First-principles data

| formula | method | remark | dissociation energy at 0 K [eV] |
|---|---|---|---|
| gas-phase SiH3 elimination from Nb(SiH3)Cl4⁻ yielding NbCl4⁻ | ωB97M-V//ωB97X-D3(BJ) | not checked against measurements | 1.62 |
| gas-phase dissociation Hf(OEt)⁺ → Hf⁺ + OEt | ωB97M-V//ωB97X-D3(BJ) | not checked against measurements; spin-contaminated; an atom's spin-orbit lowering may be too small; a structure keeps a stray imaginary mode | 5.57 |
| gas-phase dissociation SnCl2(OEt)⁺ → SnCl2 + OEt⁺ (rearranged) | ωB97M-V//ωB97X-D3(BJ) | not checked against measurements; the ion is at best metastable | -0.66 |
| unimolecular decomposition of the free SeO(OH) cation to O + Se(OH)⁺ | ωB97M-V//ωB97X-D3(BJ) | not checked against measurements | 4.12 |